{"compound": "O vacancy plus F close to the interface between Al2O3 and the (0001) face of GaN", "system": "depth 1.1 Å in a-Al2O3 from interface 2 with the N face (000-1) of GaN", "method": "r2SCAN", "remark": "one site in one model; the defect moves or rebonds away from this site; not checked against measurements", "E_bind(F) referenced to F interstitial 5.2 Å deep in a-Al2O3, E_F = (E_V + E_C)/2 of GaN, positive for binding [eV]": 2.70, "F dissociation energy to an interstitial site 5.2 Å into a-Al2O3, E_F at the GaN CBM (positive if bound) [eV]": 0.33}